Calculated properties

PBEsol gives cubic Fe (Im-3m) (pure shear stress on the (110) plane in the [001] direction) (remark: not checked against measurements; approximate; only a few wavevectors were tested) a critical true stress σ_c (elastic instability occurs first) of 19.0 GPa and an engineering shear strain γ at first instability of 22.6 %. r2SCAN predicts that cubic VC (Fm-3m) ([100] tensile deformation with full transverse and shear relaxation) (remark: not checked against measurements; approximate; only a few wavevectors were tested) has a critical true stress σ_c (phonon instability occurs first) of 22.5 GPa and an engineering strain at which the crystal first becomes unstable in tension of 4.9 %. r2SCAN predicts that cubic SrF2 (Fm-3m) (fluorite structure, uniaxial tension along [100], all other stress components relaxed) (remark: not checked against measurements; approximate; only a few wavevectors were tested) has a critical true stress σ_c (phonon instability occurs first) of 15.5 GPa and an engineering strain at which the crystal first becomes unstable in tension of 15.4 %. PBEsol predicts that hexagonal Co (P6_3/mmc) (stretched along [0001] with all other stress components relaxed to a constant 2 GPa hydrostatic tension, stress and strain in excess of their hydrostatic values) (remark: not checked against measurements; approximate; only a few wavevectors were tested) has a critical true stress σ_c (phonon instability occurs first) of 28.5 GPa and an engineering strain at which the crystal first becomes unstable in tension of 10.1 %.